DFT results

C22H32S4 (space group P-1) by r²SCAN+D3(BJ)-ATM -> ΔE_f -0.12 eV atom⁻¹
CuCo3Nb2 (space group R-3m) by hybrid DFT (HSE06) -> frequency of the lowest Γ-point optical mode (negative values denote imaginary frequencies) -67.10 cm⁻¹
Sc2In2AlN5 (space group R3m), R3m order with 25% unlike pairs by hybrid DFT (HSE06) (remark: doubtful: it includes the strain energy of another functional's geometry) -> energy measured from that of the R-3m ordering with an unlike-pair fraction of 0% 9.141 meV/atom
TmAgS2 (space group R-3m) by LDA (VWN) -> net magnetic moment μ 0.45 μ_B/atom
Ga4NiCo2Ir (space group R-3m) by MACE-MPA-0 (machine-learned potential) -> frequency of the lowest Γ-point optical mode (negative values denote imaginary frequencies) 74.51 cm⁻¹
SrPbSnO4 (space group Cmcm) by vdW-DF2 (remark: doubtful) -> direction-averaged hole mass m_h (harmonic mean) 0.632 m0
C6H6In2Br2Se4 (space group P-1), at 1 gigapascals by r²SCAN+D3(BJ) (remark: doubtful) -> direction-averaged hole mass m_h (harmonic mean) 2.848 m0
CuCo2Ta3 (space group P4/mmm) by BEEF-vdW -> volume 14.6 Å^3/atom